Computed values

Sn₂Ru (I4/mcm)
functional: WC
DOS within ~0.4 eV of E_F: 0.694 states/eV per atom

Cu₈Rh (I4/mmm), substitutional Ag impurity at the Cu site (Ag_Cu) (next to 10 Cu and 2 Rh), on 1 of 24 sublattice sites
functional: HSEsol
DOS within ~0.4 eV of E_F: 0.280 states/eV per atom

SnMnSr₄O₈ (P4/mmm)
functional: DFT (PBEsol)
remark: not the ground state
DOS within ~0.4 eV of E_F: 0.198 states/eV per atom
spin polarization near E_F: 80.65 %
maximum atom-resolved spin moment: 2.469 μB

Co₂Ca₂BC (Imma)
functional: DFT-LDA
DOS within ~0.4 eV of E_F: 0.504 states/eV per atom

AlNiPd₄P (P4/mmm), neutral Ni interstitial (Niᵢ), 28 atoms per supercell
functional: DFT (r2SCAN)
DOS within ~0.4 eV of E_F: 0.366 states/eV per atom

CuAg (R-3m)
functional: r2SCAN+rVV10
DOS within ~0.4 eV of E_F: 0.269 states/eV per atom

Ag₃Au₇ (C2/m), substitutional Cd impurity at the Ag site (Cd_Ag) (next to 2 Ag and 10 Au), doped with 16.7% cadmium
functional: MS1
remark: doubtful: the k-mesh, or the interpolation on it, may be too coarse
DOS within ~0.4 eV of E_F: 0.263 states/eV per atom

Ni2CoIn2 (P-3m1)
functional: SOGGA11
DOS within ~0.4 eV of E_F: 1.170 states/eV per atom
spin polarization near E_F: -51.42 %
maximum atom-resolved spin moment: 1.631 μB